Computed values

Formula & Space group & Method & Result \\
\hline
ZrTa3N6 & P21/m & r2SCAN meta-GGA & interband part of Im ε(ω) at a photon energy of 3 eV 9.1; interband part of Im ε(ω) at a photon energy of 5 eV 9.7 \\
Bi & Pmmn & r2SCAN+rVV10 & interband part of Im ε(ω) at a photon energy of 0.5 eV 107; interband part of Im ε(ω) at a photon energy of 0.75 eV 73; interband part of Im ε(ω) at a photon energy of 1 eV 64; interband part of Im ε(ω) at a photon energy of 1.25 eV 62; interband part of Im ε(ω) at a photon energy of 1.5 eV 55; interband part of Im ε(ω) at a photon energy of 2 eV 27 \\